{"formula": "Cu6Se", "sg": "R-3m", "case": "on the lattice of Pd6Se", "xc": "r²SCAN", "mean nearest-neighbour (NN) spacing [Å]": 2.422, "average Cu-site bond length (14 nearest neighbors) [Å]": 2.894}